DFT results

rhombohedral CsLaTe2 (R-3m, No. 166); r²SCAN+rVV10; modulus of rigidity: 15 GPa; Young's modulus E: 39 GPa
hexagonal YAlO3 (P6_3/mmc, No. 194); DFT-r2SCAN; modulus of rigidity: 90 GPa; Young's modulus E: 233 GPa
hexagonal Cu3Ga2VO6 (P6_3/mcm, No. 193); r²SCAN+U; modulus of rigidity: 56 GPa; Young's modulus E: 151 GPa
TmY7Ac8O24 (P1); DFT-r2SCAN; modulus of rigidity: 56 GPa; Young's modulus E: 148 GPa